Calculated properties

PCl3(ads) on clean Rh(111) (coverage 1.01 per nm², intact) was studied in vdW-DF2 (remark: at best metastable, as a reacted form is lower in r2SCAN+rVV10), where its shortest interfacial P-Rh bond, adsorbate P to substrate Rh equals 2.18 Å.